First-principles data

r²SCAN gives DyGaTe (P-3m1) a minimum over directions of the r2SCAN phonon-limited resistivity ρ at room temperature of 69.34 micro-ohm cm, a resistivity anisotropy ρ_max/ρ_min (r2SCAN) of 7.04, a ρph(77 K) from Ziman's resistivity formula of 20.30 micro-ohm cm, a phonon-limited temperature coefficient of resistivity α (r2SCAN, 300 K) of 0.346 % per K, a Drude mean free time of electrons at room temperature from the r2SCAN functional of 12.1 fs and an intraband plasma energy at the r2SCAN level of 2.04 eV. r²SCAN predicts that ordered Hf0.5Ti0.5N (P4/mmm, tetragonal) has a minimum over directions of the r2SCAN phonon-limited resistivity ρ at room temperature of 20.17 micro-ohm cm, a resistivity anisotropy ρ_max/ρ_min (r2SCAN) of 1.24, a phonon-limited resistivity at 77 K from the Ziman formula (r2SCAN) of 3.03 micro-ohm cm, a phonon-limited temperature coefficient of resistivity α (r2SCAN, 300 K) of 0.392 % per K, a Drude mean free time of electrons at room temperature from the r2SCAN functional of 3.4 fs and an intraband plasma energy at the r2SCAN level of 7.89 eV. r²SCAN predicts that B2 NiAl (Pm-3m, cubic) has a minimum over directions of the r2SCAN phonon-limited resistivity ρ at room temperature of 5.48 micro-ohm cm, a resistivity anisotropy ρ_max/ρ_min (r2SCAN) of 1.00, a phonon-limited resistivity at 77 K from the Ziman formula (r2SCAN) of 0.76 micro-ohm cm, a phonon-limited temperature coefficient of resistivity α (r2SCAN, 300 K) of 0.373 % per K, a Drude mean free time of electrons at room temperature from the r2SCAN functional of 16.8 fs and an intraband plasma energy at the r2SCAN level of 7.30 eV. r²SCAN gives CaBi2 (I41/amd, tetragonal) a minimum over directions of the r2SCAN phonon-limited resistivity ρ at room temperature of 27.80 micro-ohm cm, a resistivity anisotropy ρ_max/ρ_min (r2SCAN) of 10.97, a phonon-limited resistivity at 77 K from the Ziman formula (r2SCAN) of 9.19 micro-ohm cm, a phonon-limited temperature coefficient of resistivity α (r2SCAN, 300 K) of 0.339 % per K, a Drude mean free time of electrons at room temperature from the r2SCAN functional of 6.5 fs and an intraband plasma energy at the r2SCAN level of 4.34 eV. r²SCAN gives DyCuCd (P-62m, hexagonal) a minimum over directions of the r2SCAN phonon-limited resistivity ρ at room temperature of 17.17 micro-ohm cm. r²SCAN predicts that PmMgIr (P21/m) has a minimum over directions of the r2SCAN phonon-limited resistivity ρ at room temperature of 24.67 micro-ohm cm. r²SCAN gives LuB4 (P4/mbm) a minimum over directions of the r2SCAN phonon-limited resistivity ρ at room temperature of 13.55 micro-ohm cm, a resistivity anisotropy ρ_max/ρ_min (r2SCAN) of 2.04, a phonon-limited resistivity at 77 K from the Ziman formula (r2SCAN) of 2.62 micro-ohm cm, a phonon-limited temperature coefficient of resistivity α (r2SCAN, 300 K) of 0.448 % per K, a Drude mean free time of electrons at room temperature from the r2SCAN functional of 18.7 fs and an intraband plasma energy at the r2SCAN level of 3.57 eV. r²SCAN predicts that HfMoTc2 (Fm-3m, cubic) has a minimum over directions of the r2SCAN phonon-limited resistivity ρ at room temperature of 14.78 micro-ohm cm, a resistivity anisotropy ρ_max/ρ_min (r2SCAN) of 1.00, a ρph(77 K) from Ziman's resistivity formula of 1.76 micro-ohm cm, a phonon-limited temperature coefficient of resistivity α (r2SCAN, 300 K) of 0.376 % per K, a Drude mean free time of electrons at room temperature from the r2SCAN functional of 21.3 fs and an intraband plasma energy at the r2SCAN level of 3.94 eV. r²SCAN gives Zr3B4C (R-3m, rhombohedral) a minimum over directions of the r2SCAN phonon-limited resistivity ρ at room temperature of 7.07 micro-ohm cm, a resistivity anisotropy ρ_max/ρ_min (r2SCAN) of 1.06, a phonon-limited resistivity at 77 K from the Ziman formula (r2SCAN) of 0.34 micro-ohm cm, a phonon-limited temperature coefficient of resistivity α (r2SCAN, 300 K) of 0.522 % per K, a Drude mean free time of electrons at room temperature from the r2SCAN functional of 39.3 fs and an intraband plasma energy at the r2SCAN level of 4.15 eV. r²SCAN gives MgHf3N4 (Pm-3m, cubic) a minimum over directions of the r2SCAN phonon-limited resistivity ρ at room temperature of 16.17 micro-ohm cm, a resistivity anisotropy ρ_max/ρ_min (r2SCAN) of 1.00, a phonon-limited resistivity at 77 K from the Ziman formula (r2SCAN) of 1.96 micro-ohm cm, a phonon-limited temperature coefficient of resistivity α (r2SCAN, 300 K) of 0.425 % per K, a Drude mean free time of electrons at room temperature from the r2SCAN functional of 6.7 fs and an intraband plasma energy at the r2SCAN level of 6.70 eV. r²SCAN predicts that Ti4GeN3 (P63/mmc, hexagonal) has a minimum over directions of the r2SCAN phonon-limited resistivity ρ at room temperature of 29.89 micro-ohm cm, a resistivity anisotropy ρ_max/ρ_min (r2SCAN) of 1.27, a phonon-limited resistivity at 77 K from the Ziman formula (r2SCAN) of 2.66 micro-ohm cm, a phonon-limited TCR at room temperature of 0.437 % per K, a Drude mean free time of electrons at room temperature from the r2SCAN functional of 8.1 fs and an intraband plasma energy at the r2SCAN level of 4.34 eV. r²SCAN gives Sc2WB6 (R-3m, rhombohedral) a minimum over directions of the r2SCAN phonon-limited resistivity ρ at room temperature of 10.39 micro-ohm cm, a resistivity anisotropy ρ_max/ρ_min (r2SCAN) of 1.23, a phonon-limited resistivity at 77 K from the Ziman formula (r2SCAN) of 0.97 micro-ohm cm, a phonon-limited temperature coefficient of resistivity α (r2SCAN, 300 K) of 0.480 % per K, a Drude mean free time of electrons at room temperature from the r2SCAN functional of 48.6 fs and an intraband plasma energy at the r2SCAN level of 2.91 eV. r²SCAN gives Sc3P2S (Immm, orthorhombic) a minimum over directions of the r2SCAN phonon-limited resistivity ρ at room temperature of 13.35 micro-ohm cm, a resistivity anisotropy ρ_max/ρ_min (r2SCAN) of 1.06, a phonon-limited resistivity at 77 K from the Ziman formula (r2SCAN) of 1.08 micro-ohm cm, a phonon-limited temperature coefficient of resistivity α (r2SCAN, 300 K) of 0.409 % per K, a Drude mean free time of electrons at room temperature from the r2SCAN functional of 18.0 fs and an intraband plasma energy at the r2SCAN level of 4.44 eV. r²SCAN predicts that Ti2NbB6 (P6/mmm, hexagonal) has a minimum over directions of the r2SCAN phonon-limited resistivity ρ at room temperature of 6.70 micro-ohm cm. r²SCAN predicts that ZrRhIn (P-62m, hexagonal) has a minimum over directions of the r2SCAN phonon-limited resistivity ρ at room temperature of 83.81 micro-ohm cm, a resistivity anisotropy ρ_max/ρ_min (r2SCAN) of 2.72, a phonon-limited resistivity at 77 K from the Ziman formula (r2SCAN) of 30.16 micro-ohm cm, a phonon-limited temperature coefficient of resistivity α (r2SCAN, 300 K) of 0.346 % per K, a Drude mean free time of electrons at room temperature from the r2SCAN functional of 5.2 fs and an intraband plasma energy at the r2SCAN level of 2.56 eV. r²SCAN gives Ni3CuZn4 (I4/mmm, tetragonal) a minimum over directions of the r2SCAN phonon-limited resistivity ρ at room temperature of 3.29 micro-ohm cm, a resistivity anisotropy ρ_max/ρ_min (r2SCAN) of 2.14, a phonon-limited resistivity at 77 K from the Ziman formula (r2SCAN) of 0.77 micro-ohm cm, a phonon-limited temperature coefficient of resistivity α (r2SCAN, 300 K) of 0.363 % per K, a Drude relaxation time at room temperature of 24.7 fs and an intraband plasma energy at the r2SCAN level of 6.23 eV.